Simulation summary

FeCoPd4Ni5 (space group Cm), +3% biaxial strain in the (001) plane
functional: GGA-PBEsol
mean atomic volume: 12 Å^3/atom

TaW4Cr4 (space group #139), under 12 GPa pressure
functional: r²SCAN
mean atomic volume: 14 Å^3/atom

TiSn3S6Se2 (space group #5)
functional: r²SCAN
mean atomic volume: 24 Å^3/atom

VS2H (space group #160)
functional: DD-RSH-CAM
computed band gap Eg: 1.5 eV

Ga2CrTeO8 (space group #65), ε_biax = +2.4% in the (001) plane
functional: GGA-PBEsol
magnetic moment per atom: 0.2 μB per atom

CdO (space group Fm-3m)
functional: WC+SOC
density of states within about 0.2 eV of the Fermi energy: 0.242 states/eV per atom
mean Fermi velocity ⟨vF⟩: 2.258 10⁵ m/s

tellurium tetraiodide (space group #141)
functional: HSE06+D3
mean atomic volume: 45 Å^3/atom

VNi6Si (space group #123)
functional: optB88-vdW
remark: doubtful: it includes the strain energy of another functional's geometry
E_form: -0.3 eV/atom

MgMnRhPt (space group #216)
functional: MACE-MPA-0 (machine-learned potential)
mean atomic volume: 15 Å^3/atom

CuCrTe2 (space group #8)
functional: r²SCAN
remark: not the ground state
density of states within about 0.4 eV of the Fermi energy: 0.292 states/eV per atom
maximum atom-resolved spin moment: 3.328 μB

NaGaSi (space group #129)
functional: GGA-PBEsol
E_form: 0.0 eV/atom

FeSnPb (space group #46), AFM, alternating (001) planes
functional: HISS
magnetic moment per atom: 0.0 μB per atom

TaNb3Co2Si4 (space group #5)
functional: r²SCAN
K0: 227 GPa

ZrTiVN3 (space group #164), P-3m1-ordered, unlike-pair fraction 0%
functional: r²SCAN
crystallographic density Dx: 6.374 g/cm^3
average nearest-neighbor distance: 2.136 Å
length of lattice vector a: 3.065 Å
unit-cell edge length c: 14.86 Å

TaRuFeIn (space group #216)
functional: HISS
remark: without LO-TO splitting
highest phonon wavenumber at q = 0 (without LO–TO splitting): 271 cm⁻¹

Al4PAsSb2 (space group #8), +3% strain applied along the [001] axis
functional: GGA-PBEsol
directionally averaged hole effective mass (harmonic mean): 0.311 mₑ
strain energy per atom: 6.316 meV/atom
uniaxial stress (tension positive): 2.729 GPa